Calculated properties

formula	space group	theory	result
Al3AsSb2	#9	SCAN	hole eff. mass (directional harmonic avg.) 0.213 m₀
strontium titanium niobium oxide Sr2TiNbO6	#123	SevenNet-0 (machine-learned potential)	elastic stiffness coefficient c44 67.23 GPa; ν (Hill average) 0.293; polycrystalline longitudinal sound velocity 7.175 km s⁻¹; isotropic aggregate V_S 3.879 km s⁻¹; Debye temperature from elastic wave velocities 547.9 K